Computed values

ωB97M-V/SMD//B3LYP-D4 gives Sn(OH)F2–OSn(OH)3 + H2O (aqueous Sn–O cleavage, SnO2 cluster model) (3 further explicit waters, in pure water, hydrolysis) (remark: this method missed its lab check; the metal has fewer neighbors than in many solids, so may react far more easily than its film; the metal may hold too few waters; ωB97M-V's barriers on metals are below measured ones; forms with a further bridge, which can be much lower, were left out) a gas-phase electronic term ΔE‡_gas of the Gibbs energy of activation at 25 °C of 71.5 kJ mol⁻¹, an implicit-solvent correction to the activation free energy at 25 °C of -18.7 kJ mol⁻¹, a vibrational zero-point term in the activation Gibbs energy at T = 25 °C of -1.4 kJ mol⁻¹, a thermal enthalpy part of the Gibbs energy barrier at 25 °C of -0.6 kJ mol⁻¹ and an entropic contribution (−TΔS‡) to the Gibbs free energy of activation at 25 °C of 0.6 kJ mol⁻¹. r2SCAN on HSE06 geometries predicts that the Be–vacancy pair in diamond (C) (charge -1, spin 1/2, about Cs symmetry, nucleus: C with 3 C at 1.51 to 1.53 Å, 2.69 Å from the atom with the most spin, mean of 2 alike) (remark: in a test radical the isotropic part was over 25% off the all-electron value) has an isotropic ¹³C hyperfine coupling constant of 94.4 MHz and a dipolar ¹³C hyperfine coupling constant T (A∥ = a_iso + 2T) of 16.6 MHz. r2SCAN on r2SCAN+rVV10 geometries predicts that a surface Ge atom (bonded to 3 Ge, and to Si of the adsorbate; 0.5 Å below the adsorbate-free surface's top heavy atom) beside reacted Si2Cl6 (split into Cl5Si2 (on Ge) and Cl (on Ge)) on bare Ge(100) slab with p(2×2) dimer buckling (coverage 0.78 per nm²) (remark: other products may be lower) has an atoms-in-molecules (AIM) charge on Ge in the ground state of -0.08 e and a Bader charge on Ge in the core-hole state, including the charge of the hole of -0.56 e. rev-vdW-DF2 predicts that an ordered monolayer of the amine C18H39N (R-NH2 → RNH2*, R = octadecyl) on bare CoSi2(111), ending in a Si-Co-Si trilayer (remark: not checked against measurements; a small difference, which magnifies errors; at one density or more, not every molecule is bonded to the surface) has an incremental reaction energy per added molecule (3.28 → 4.10 nm⁻², negative if exothermic) of -1.6 eV and an incremental reaction energy per added molecule (4.10 → 5.47 nm⁻², negative if exothermic) of 2.8 eV. HISS gives Pt on Zr's site in monoclinic ZrO2 (space group P21/c) (net spin 1 μB at charge -3 and 0 μB at charge -4, in a metastable form at charge -4) (remark: one charge is never the lowest (negative U); it has rearranged away from the named sites; a lower electronic state was found; the host also self-traps holes; such barriers missed their lab check, and real ones can be far lower) a Marcus hole-capture barrier, q = -4 of 2.14 eV. r2SCAN predicts that P in an interstitial position in CN4Si2 (space group #41) has a phosphorus Bader net charge at a total defect charge of -3 of 0.79 e. ωB97M-V//ωB97X-D3(BJ) predicts that the Pt(PF3)3···CH3CH2I precursor complex on the gas-phase oxidative-addition pathway to Pt(C2H5)I(PF3)3 (singlet) (remark: not checked against measurements) has an enthalpy relative to the separated reactants at 298 K of -49.5 kJ mol⁻¹. HISS predicts that C incorporated on the O sublattice complexed with Si incorporated on the Hf sublattice in monoclinic HfO2 (on the O site with 4 Hf neighbours at a mean 2.20 Å, net spin 0 μB at charge 0 and 1 μB at charge -1) (remark: it has rearranged away from the named sites; one charge is never the lowest (negative U); a lower electronic state was found; the host also self-traps holes; such values missed their lab check) has a vertical luminescence energy for valence-band hole capture, initial defect charge -1 of 1.73 eV. PBEsol on r2SCAN+rVV10 geometries predicts that an orthorhombic (Pca2_1) Hf0.5Zr0.5O2(001) ferroelectric capacitor with N-terminated TiN(111) electrodes at zero bias (8 cation planes thick, ordered alloy, rock-salt TiN strained to fit the film, abrupt single-domain model, polarization counted from cubic fluorite, with 1/2 O removed for each outermost cation at its top interface, polarized toward the top interface) (remark: not checked against measurements; an electrode reconstructed; an electrode reconstructed in the reference capacitor) has an n-type Schottky barrier shift at the top interface with respect to the stoichiometric case of -1.44 eV. r2SCAN+rVV10//rev-vdW-DF2 gives the reaction Rh(EtCp)(cod)* + O* → Rh(cyclo[CH2CH2CHCHCH2CHCHCH])(EtCp)* + OH* on Rh(111) precovered with 7.6 O per nm² (1.57 nm² cell, cod: 1,5-cyclooctadiene) (remark: the same calculation in rev-vdW-DF2 missed its lab check on clean surfaces' barriers; includes a transfer of charge that depends on the cell, and is probably overstated; the layer has a lower arrangement that the search missed; the layer rearranges into a higher form than its reference, and a lower one may exist; the search may have missed a lower arrangement of the layer; the slab's lower magnetic state isn't used) an activation energy E_a (reference: reactants adsorbed separately) of 0.91 eV. r2SCAN+rVV10 gives the reaction O-H* + O-Ti(OiPr)3* → (O)2Ti(OiPr)2* + iPrOH (later ligand exchange; following O-H* + Ti(OiPr)4 → O-Ti(OiPr)3* + iPrOH; the grafted Ti is bonded to two O and one OH of the surface) on amorphous Ta2O5 with 4.7 OH/nm² (1.27 nm² cell) (remark: one patch of a glass that a learned potential made; the initial surface has a lower form) a ΔE_ZPE of the reaction, with the products at infinite separation of 0.01 eV. r2SCAN+rVV10 gives the band of the O-H stretch of weakly hydrogen-bonded OH bonded to Si (one mode per cell) at the reacting site before the step O-H* + O-MoCl4* → (O)2MoCl3* + HCl (earlier: MoCl5 binds at O-H and loses Cl as HCl) on amorphous SiO2 with 4.1 OH/nm² (1.5 nm² cell) (remark: not checked against measurements; one small patch, and a learned potential made the glass) an infrared intensity per cell for polarization perpendicular to the surface of 83 km/mol. r2SCAN on HSE06 geometries predicts that B incorporated on the Si sublattice complexed with Mg incorporated on the Si sublattice in β-N4Si3 (charge 0, spin 1/2, about C1 symmetry, nucleus: Si with 4 N at 1.63 to 2.03 Å, 2.74 Å from the atom with the most spin) (remark: the isotropic part lacks core polarization) has a ²⁹Si isotropic hyperfine coupling constant of -21.7 MHz and an anisotropic ²⁹Si hyperfine constant b (A∥ = a + 2b) of -4.84 MHz. r2SCAN gives C incorporated on the O sublattice complexed with Y incorporated on the Al sublattice in alpha-Al2O3 (space group #167) (charge +3, C1 symmetry) an average distance between the defect C atom and 2 neighboring O atoms of 1.422 Å and a total spin moment m_spin of 1 μB. HSE06 on r2SCAN+rVV10 geometries gives zinc blende GaN co-doped with 37.5% Zn and 12.5% Mo on the cation sites (stress-free, one quasi-random Ga24Zn18Mo6N48 cell) (remark: not checked against measurements) a valence band edge relative to the wurtzite VBM, with levels aligned at the anions of 0.05 eV and a ΔE_c relative to wurtzite (anion-aligned) of 0.59 eV. PBEsol at r2SCAN's lattice predicts that Al on Ge's site next to N on O's site in rutile GeO2 (space group P42/mnm) (charge +4, C1 symmetry, local vibrational mode: the 3rd highest of 4 found about its light atoms, mainly a stretch of O-Al) (remark: its lab check passed, but had no case like this; the defect has a further local mode, which wasn't calculated; further local modes may be missing) has a ν_harm of 929 cm^-1. HSE06 predicts that the Cl-for-O substitution in amorphous Ga-Zn oxide with 5 Ga to every 1 Zn (at an O site originally bonded to Ga at 1.81 Å, Ga at 1.92 Å, Zn at 2.02 Å) (remark: a learned potential made the glass; not checked against measurements; one site in one model) has a Fermi level, counted upwards from the conduction band minimum, at which the ion takes two electrons and parts into a neutral O vacancy and a distant ion (charge +1) of -0.16 eV. ωB97M-V//ωB97X-D3(BJ) predicts that the gas-phase dissociative ionization e⁻ + PdH(hfac) → PdH⁺ + hfac + 2 e⁻ (hfac: hexafluoroacetylacetonato) (remark: not checked against measurements) has a thermodynamic threshold (T = 0 K) of 11.26 eV. TASK gives C on Hf's site near the interface of amorphous HfO2 on amorphous InGaZn4O7 (1.2 Å into the amorphous HfO2 from interface 1, at a site bonded to 5 O) (remark: one site in one model; a metastable level in HSE06; includes a wider rearrangement of the stack; involves a charge at which the stack's own anions bond to each other; the same calculation in HSE06 missed its lab check) a (+2/+1) charge transition level above the VBM of amorphous InGaZn4O7 of 1.27 eV. HSE06 ΔSCF on r2SCAN geometries gives N on O's site next to a vacancy of O in ZrSiO4 (space group I41/amd) (charge -1, atom: Zr with 1 N at 2.12 Å and 6 O at 2.16 to 2.31 Å, 2.1 Å from the defect) (remark: such values missed their lab check, which had only other elements) a Zr 3d core-level shift relative to the perfect crystal of -1.20 eV. PBEsol on r2SCAN+rVV10 geometries gives a free-standing (001) film of 8 cation layers cut from tetragonal (P42/nmc) Hf0.5Zr0.5O2 (indexed on a 3.6 × 3.6 × 5.2 Å cell, Hf and Zr in alternate planes, with 2 H2O taken up on each face per 26 Å² cell) (remark: the same calculation in r2SCAN+rVV10 missed its lab check; it may have no barrier to the lower form; only metastable) a surface energy σ (mean of both faces, relative to the crystal and free H2O at 0 K) of -0.12 J/m^2 and a mean H2O uptake energy per molecule, relative to the adsorbate-free film (negative if downhill) of -1.213 eV. r2SCAN with half a core hole gives an O atom (neighbours Ga at 1.84 Å (which has 5 O), Ga at 1.88 Å (4 O), Zn at 1.96 Å (4 O)) in amorphous oxide of Ga and Zn in the atomic ratio 2:1 (defect-free, quenched sample 7, 1 eV broadening, energy scale calibrated to ZnO's measured peak) (remark: not checked against measurements; a learned potential made the glass) a σ_peak (O K-edge absorption, 1st of 2 peaks) of 1.14 Mb and an oxygen K-edge photoabsorption cross section at peak 2 of 2 of 0.45 Mb. r2SCAN+rVV10 gives a 2-atom Mg cluster on bare tetragonal W2N(001), of the β-Mo2N type (lowest form found, unreacted with the surface) (remark: this method missed its lab check; the slab's magnetism may be an artefact; a cluster changed between flat and heaped in this method; the heaped form may be barely stable, or a saddle; the surface is metastable, as it has a lower form) a formation energy per atom relative to the bulk metal of -0.52 eV and a per-atom atomisation energy of the adsorbed cluster into gas-phase atoms, leaving the clean slab of 2.33 eV. r2SCAN predicts that an O atom (neighbours Ga at 1.86 Å (which has 5 O), Ga at 1.88 Å (5 O), Zn at 1.94 Å (4 O), Zn at 2.45 Å (4 O); 2.51 Å from the defect) at interstitial H (charge -1; as H on metal; nearest metals Zn at 1.7 Å, Ga at 1.8 Å, Zn at 3.1 Å, Zn at 3.2 Å and Ga at 3.2 Å) in amorphous oxide of Ga and Zn in the atomic ratio 1:1 (remark: such values missed their lab check; a learned potential made the glass; usually not the lowest form at this charge; the sign means little, as η is near 1) has a ¹⁷O quadrupole coupling constant (C_Q) of -3.17 MHz and an EFG tensor asymmetry of 0.97. rev-vdW-DF2 gives an ordered monolayer of the thiol C6HF5S (R-SH → RS* + ½ H2, R = pentafluorophenyl) on adsorbate-free Ir(111) surface (3.93 molecules per nm², 2 per cell) (remark: this kind of calculation missed its lab check; such changes were mostly too negative) an overlayer-induced change in work function ΔW of -0.33 eV. rev-vdW-DF2 predicts that the reaction NiCp(NO)* → Ni(NO)* + (Cp)* on Ni/Si-terminated NiSi(111) precovered with 1.9 (Cp) per nm² (1.54 nm² cell) (remark: this method missed its lab check on clean surfaces' barriers; the surface itself rearranges; only an estimate, as no saddle converged) has an activation energy from the adsorbed reactant of 1.51 eV and an energy of the activated complex relative to the reactant in the gas phase of -1.11 eV. ωB97X-D3(BJ) predicts that the gas-phase ligand exchange Ir(cod)Cp + Al(CH3)3 → Ir(CH3)(cod) + Al(CH3)2Cp (cod: 1,5-cyclooctadiene) has a length of the new aluminum–carbon bond in the second reaction product of 2.26 Å, an Al-C Mayer BO (bond formed, product 2) of 1.88 and a Hirshfeld (stockholder) charge on the second product's Al atom of 0.50 e. r2SCAN+rVV10 predicts that a shorted capacitor of polar (Pca21) ZrO2 (001) between O-ended RuO2(100) electrodes (8 cation planes thick, rutile RuO2 strained to fit the film, abrupt single-domain model, polarization counted from cubic fluorite, polarized from bottom to top, with one O moved from the film's outermost layer into the electrode at the bottom interface, one per 80 Å², neutral cell, planes counted from the interface that the polarization points away from) (remark: not checked against measurements; an electrode reconstructed; the film's middle turned into the tetragonal phase) has a plane-resolved DOS at E = E_F in cation plane no. 1 of 0.027 per eV per cation, a plane-resolved DOS at E = E_F in cation plane no. 2 of 0.0018 per eV per cation, a plane-resolved DOS at E = E_F in cation plane no. 3 of 0.00018 per eV per cation, a plane-resolved DOS at E = E_F in cation plane no. 4 of 1.3e-05 per eV per cation, a plane-resolved DOS at E = E_F in cation plane no. 5 of 1.1e-05 per eV per cation and a plane-resolved DOS at E = E_F in cation plane no. 6 of 0.00013 per eV per cation. harmonic transition-state theory on RPBE//rev-vdW-DF2 predicts that the reaction Al(CH3)3* → Al(CH3)2* + CH3* on Mo(321) precovered with 6.3 Br per nm² (1.11 nm² cell) (remark: an adsorbed state may be short-lived; may be too fast, as any rise to the separated fragments isn't counted; the reactant is unbound in this method, so this means little) has a log10 k_f(200 °C) in s⁻¹ of 12.6, a log10 k_f(300 °C) in s⁻¹ of 12.7 and a log10 k_f(400 °C) in s⁻¹ of 12.8. LAK on r2SCAN geometries predicts that a Ga atom (bonded to 6 O; to 5 O without the defect; 3.98 Å from the defect) at an O vacancy with one H 2.3 Å away (charge -1; as H on metal; the missing O was bonded to 3 Ga; the metals nearest to the vacant site are Ga at 1.0 Å, Ga at 1.7 Å, Ga at 3.0 Å, Ga at 3.5 Å and Ga at 3.6 Å) in Ga2O3 in the amorphous phase (remark: such values missed their lab check; a learned potential made the glass; metals trap two of the electrons; includes a lasting rearrangement of the glass) has a ⁷¹Ga quadrupolar coupling constant C_Q of 16.1 MHz. HSE06 ΔSCF on r2SCAN geometries predicts that Ti incorporated on the Hf sublattice complexed with H in an interstitial position in zircon-type HfO4Si (charge +1, atom: O with 1 H at 0.99 Å, 1 Si at 1.71 Å, 1 Ti at 2.30 Å and 1 Hf at 2.46 Å, 1.0 Å from the defect) (remark: such values missed their lab check) has an O 1s core-level shift relative to the perfect crystal of 2.64 eV. r2SCAN predicts that a Ga atom (bonded to 4 O; 3.58 Å from the defect) at an O vacancy with one H 2.0 Å away (charge -1; as H on metal; the missing O was bonded to 3 In; the metals nearest to the vacant site are In at 1.7 Å, In at 1.7 Å, In at 2.2 Å, Ga at 3.6 Å and Ga at 3.6 Å) in In-Ga-Zn oxide (amorphous, 3:1:2 metal atomic ratio) (remark: such values missed their lab check; a learned potential made the glass; metals trap two of the electrons, and in HSE06 such forms are almost never as stable as charge +1) has a ⁷¹Ga quadrupolar coupling constant C_Q of -9.5 MHz and an EFG tensor asymmetry of 0.79.